gaseous SiH2(OSiMe3), name: dihydrido(trimethylsiloxo)silicon by ωB97M-V//ωB97X-D3(BJ) -> Si 3p share of the orbital emptied by vertical ionization 61 %, Si 3s share of the orbital emptied by vertical ionization 13 %, O 2p share of the orbital emptied by vertical ionization 12 %, H 1s share of the orbital emptied by vertical ionization 9 %, share of the orbital emptied by vertical ionization that lies outside the free atoms' occupied shells 4 %, root-mean-square radius of the orbital emptied by vertical ionization 1.7 Å
gaseous SiH2(nBu), name: butyldihydridosilicon by ωB97M-V//ωB97X-D3(BJ) -> Si 3p share of the orbital emptied by vertical ionization 74 %, Si 3s share of the orbital emptied by vertical ionization 9 %, H 1s share of the orbital emptied by vertical ionization 9 %, C 2p share of the orbital emptied by vertical ionization 5 %, root-mean-square radius of the orbital emptied by vertical ionization 1.7 Å
gaseous Si(vinyl)3, name: trivinylsilicon by ωB97M-V//ωB97X-D3(BJ) -> Si 3p share of the orbital emptied by vertical ionization 56 %, C 2p share of the orbital emptied by vertical ionization 34 %, Si 3s share of the orbital emptied by vertical ionization 7 %, root-mean-square radius of the orbital emptied by vertical ionization 2.2 Å
gaseous SiH2(NCMe), name: (acetonitrile)dihydridosilicon by ωB97M-V//ωB97X-D3(BJ) -> Si 3p share of the orbital emptied by vertical ionization 62 %, Si 3s share of the orbital emptied by vertical ionization 22 %, H 1s share of the orbital emptied by vertical ionization 10 %, C 2p share of the orbital emptied by vertical ionization 5 %, root-mean-square radius of the orbital emptied by vertical ionization 1.7 Å
gaseous Si(OtBu), name: (tert-butoxo)silicon by ωB97M-V//ωB97X-D3(BJ) -> Si 3p share of the orbital emptied by vertical ionization 88 %, O 2p share of the orbital emptied by vertical ionization 5 %, root-mean-square radius of the orbital emptied by vertical ionization 1.8 Å
gaseous Al(SiH3)Cl2, name: dichloro(silyl)aluminium by ωB97M-V//ωB97X-D3(BJ) -> Si 3p share of the orbital emptied by vertical ionization 40 %, Cl 3p share of the orbital emptied by vertical ionization 32 %, H 1s share of the orbital emptied by vertical ionization 9 %, Al 3s share of the orbital emptied by vertical ionization 7 %, Al 3p share of the orbital emptied by vertical ionization 5 %, share of the orbital emptied by vertical ionization that lies outside the free atoms' occupied shells 5 %
gaseous Ge(SiH3)4, name: tetrakis(silyl)germane by ωB97M-V//ωB97X-D3(BJ) -> Si 3p share of the orbital emptied by vertical ionization 41 %, Ge 4p share of the orbital emptied by vertical ionization 37 %, H 1s share of the orbital emptied by vertical ionization 17 %, root-mean-square radius of the orbital emptied by vertical ionization 2.3 Å
gaseous SiMe2(NCO), name: (isocyanato)dimethylsilicon by ωB97M-V//ωB97X-D3(BJ) -> Si 3p share of the orbital emptied by vertical ionization 56 %, Si 3s share of the orbital emptied by vertical ionization 14 %, C 2p share of the orbital emptied by vertical ionization 10 %, H 1s share of the orbital emptied by vertical ionization 7 %, N 2p share of the orbital emptied by vertical ionization 5 %, root-mean-square radius of the orbital emptied by vertical ionization 1.9 Å
gaseous SiBr(NMe2)2, name: bromobis(dimethylamido)silicon by ωB97M-V//ωB97X-D3(BJ) -> Si 3p share of the orbital emptied by vertical ionization 34 %, N 2p share of the orbital emptied by vertical ionization 20 %, Si 3s share of the orbital emptied by vertical ionization 20 %, Br 4p share of the orbital emptied by vertical ionization 14 %, root-mean-square radius of the orbital emptied by vertical ionization 2.0 Å
gaseous SiI(NMe2)2, name: bis(dimethylamido)iodosilicon by ωB97M-V//ωB97X-D3(BJ) -> Si 3p share of the orbital emptied by vertical ionization 33 %, I 5p share of the orbital emptied by vertical ionization 19 %, Si 3s share of the orbital emptied by vertical ionization 18 %, N 2p share of the orbital emptied by vertical ionization 18 %, root-mean-square radius of the orbital emptied by vertical ionization 2.1 Å
gaseous Si(vinyl)2, name: divinylsilicon by ωB97M-V//ωB97X-D3(BJ) -> Si 3p share of the orbital emptied by vertical ionization 50 %, Si 3s share of the orbital emptied by vertical ionization 26 %, C 2p share of the orbital emptied by vertical ionization 12 %, H 1s share of the orbital emptied by vertical ionization 7 %, root-mean-square radius of the orbital emptied by vertical ionization 1.7 Å
gaseous SiMe2(NEtMe), name: (ethylmethylamido)dimethylsilicon by ωB97M-V//ωB97X-D3(BJ) -> Si 3p share of the orbital emptied by vertical ionization 47 %, N 2p share of the orbital emptied by vertical ionization 17 %, Si 3s share of the orbital emptied by vertical ionization 13 %, H 1s share of the orbital emptied by vertical ionization 9 %, C 2p share of the orbital emptied by vertical ionization 7 %, share of the orbital emptied by vertical ionization that lies outside the free atoms' occupied shells 5 %
gaseous SiMe(OMe)2, name: dimethoxo(methyl)silicon by ωB97M-V//ωB97X-D3(BJ) -> Si 3p share of the orbital emptied by vertical ionization 42 %, Si 3s share of the orbital emptied by vertical ionization 20 %, O 2p share of the orbital emptied by vertical ionization 19 %, C 2p share of the orbital emptied by vertical ionization 6 %, H 1s share of the orbital emptied by vertical ionization 5 %, share of the orbital emptied by vertical ionization that lies outside the free atoms' occupied shells 6 %
gaseous Si(NCO)3, name: tris(isocyanato)silicon by ωB97M-V//ωB97X-D3(BJ) -> Si 3p share of the orbital emptied by vertical ionization 37 %, Si 3s share of the orbital emptied by vertical ionization 25 %, N 2p share of the orbital emptied by vertical ionization 18 %, O 2p share of the orbital emptied by vertical ionization 10 %, C 2p share of the orbital emptied by vertical ionization 6 %, root-mean-square radius of the orbital emptied by vertical ionization 2.0 Å
gaseous Co(SiH3)(CO), name: carbonyl(silyl)cobalt by ωB97M-V//ωB97X-D3(BJ) (remark: spin-contaminated) -> Si 3p share of the orbital emptied by vertical ionization 56 %, Co 4s share of the orbital emptied by vertical ionization 23 %, H 1s share of the orbital emptied by vertical ionization 7 %, Si 3s share of the orbital emptied by vertical ionization 5 %, share of the orbital emptied by vertical ionization that lies outside the free atoms' occupied shells 5 %, root-mean-square radius of the orbital emptied by vertical ionization 1.7 Å
gaseous Si(vinyl)F, name: fluoro(vinyl)silicon by ωB97M-V//ωB97X-D3(BJ) -> Si 3p share of the orbital emptied by vertical ionization 37 %, Si 3s share of the orbital emptied by vertical ionization 28 %, C 2p share of the orbital emptied by vertical ionization 16 %, F 2p share of the orbital emptied by vertical ionization 7 %, H 1s share of the orbital emptied by vertical ionization 5 %, root-mean-square radius of the orbital emptied by vertical ionization 1.7 Å